DFT results

Compound  Symmetry  Theory  Result
CuZnF6  P-31c, #163  DFT-r2SCAN  n(Cu 3d) per atom summed over filled states 8.6; occupied Cu 3d band center relative to the Fermi level -3.95 eV; n(Zn 3d) per atom summed over filled states 9.8; occupied Zn 3d band center relative to the Fermi level -4.06 eV; n(F 2p) per atom summed over filled states 5.6; occupied F 2p band center relative to the Fermi level -2.37 eV
hafnium germanate  I4_1/a, #88  GW (G0W0 from r²SCAN)  calculated VBM–CBM gap 6.86 eV